According to DFT-r2SCAN, the (211) surface plane of CaAl2S4 (calcium thioaluminate) (Imma) has a γ_surf of 0.27 J/m2. At the DFT-r2SCAN level, the (10-10) surface plane of SrIn2As2 (P6_3/mmc) shows a γ_surf of 0.64 J/m2. According to r2SCAN+rVV10, the (101) surface plane of ordered Cs0.75Na0.25Te (Immm) has a γ_surf of 0.24 J/m2. According to r2SCAN+rVV10, the (530) surface plane of ordered CdSe0.2S0.8 (Cmc2_1) has a γ_surf of 0.52 J/m2. According to DFT-r2SCAN, the (10-11) surface plane of Chevrel-phase YbMo6S8 has a γ_surf of 0.57 J/m2. At the DFT-r2SCAN level, the (010) surface plane of Sr2GeO4 (strontium orthogermanate) (P2_1/c) shows a γ_surf of 0.89 J/m2. According to DFT-r2SCAN, the (11-1) surface plane of Ca8Ta11SbO38 (P2) has a γ_surf of 1.10 J/m2. At the DFT-r2SCAN level, the (0001) surface plane of Ba3SrTa2O9 (P6_3/m) shows a γ_surf of 0.87 J/m2. At the DFT-r2SCAN level, the (114) surface plane of NaTaN2 (I-42d) (remark: may be polar) shows a γ_surf of 1.95 J/m2. According to DFT-r2SCAN, the (001) surface plane of stannite Cu2HgGeTe4 (I-42m) has a γ_surf of 0.33 J/m2. At the DFT-r2SCAN level, the (010) surface of Mn6AlSi (C2/m) shows a γ_surf of 1.86 J/m2. At the DFT-r2SCAN level, the (13-41) surface plane of La3Au4 (R-3) shows a γ_surf of 0.98 J/m2.